Calculated properties

At the r2SCAN+rVV10//rev-vdW-DF2 level, the reaction CNH2* → CNH* + H* on Mo/Si-terminated tetragonal MoSi2(110) (remark: the same calculation in rev-vdW-DF2 missed its lab check) shows an activation barrier from the adsorbed reactant of 1.46 eV.
According to optB88-vdW//rev-vdW-DF2, the reaction Co(acac)3* → Co(CH3C(O)CHC(CH2)O)(acac)2* + H* on Co/Si-terminated CoSi(100) precovered with 5.1 Cl per nm² (1.56 nm² cell, acac: acetylacetonate) (remark: the same calculation in rev-vdW-DF2 missed its lab check on clean surfaces' barriers) has an activation barrier from the adsorbed reactant of 1.77 eV and an energy of the transition state relative to the gas-phase reactant of 0.81 eV.
At the r2SCAN+rVV10//rev-vdW-DF2 level, the decomposition of surface-bound H2O2 to 2 surface-bound OH fragments on the Co(0001) facet (remark: the same calculation in rev-vdW-DF2 missed its lab check; only an estimate, as no saddle converged) shows an activation barrier from the adsorbed reactant of 0.17 eV and an energy of the transition state relative to the gas-phase reactant of -0.51 eV.
According to r2SCAN+rVV10//rev-vdW-DF2, the reaction NiCp(NO)* → Ni(NO)* + (Cp)* on Si-terminated NiSi2(111) precovered with 5.2 I per nm² (1.15 nm² cell) (remark: the same calculation in rev-vdW-DF2 missed its lab check on clean surfaces' barriers; an adsorbed state may be short-lived) has an activation barrier from the adsorbed reactant of 0.79 eV.